DFT results

r2SCAN molecular dynamics run on rearranged form of amorphous Al2O3 with F, then modified (O replaced by 2 F: 0.9 per nm²), recoil ejection of AlF2 from the surface, single 15.64 eV recoil event, entire AlF₂ fragment knocked perpendicularly away from the surface, initially held by 2 Al–O bonds with its Al atom 1.32 Å lower than the highest atom, lateral cell area 1.11 nm², 0 K (remark: a learned potential made the glass) finished: gain in potential energy (at 67.79 fs) = 9.16 eV, gain in potential energy (at 86.89 fs) = 9.82 eV, gain in potential energy (at 113.53 fs) = 10.48 eV
r2SCAN run on wurtzite AlN, Ge_{Al}–Sc_{Al} complex, charge -1, atom: N with 3 Al at 1.89 to 1.90 Å and 1 Ge at 1.99 Å, 2.0 Å from the defect finished: Bader charge of N (ground state) = -2.18 e, change in the Bader charge of N (from the perfect crystal) = 0.23 e